Q: What does r2SCAN give for a substitutional Cu impurity at the Zr site in Pb₂ZrTiO₆ (PZT 50/50) in R3m (remark: this charge state isn't settled)?
A: The nearest-neighbour Cu–O distance, charge state +3 is 1.94 Å, the displacement of Cu from the lattice site in charge state +3 is 0.36 Å, the nearest-neighbour Cu–O distance, charge state -1 is 1.94 Å, the displacement of Cu from the lattice site in charge state -1 is 0.12 Å, the nearest-neighbour Cu–O distance, charge state -2 is 1.95 Å and the displacement of Cu from the lattice site in charge state -2 is 0.21 Å.